Computed values

Q: What does GW (G0W0@r2SCAN) give for AlGa3S4Br4 (Cm, No. 8)?
A: The computed lowest direct bandgap is 4.564 eV.

Task: estimate the CAM-B3LYP result for Zn4STe3 (P3m1, No. 156).
Answer: computed lowest direct bandgap 3.909 eV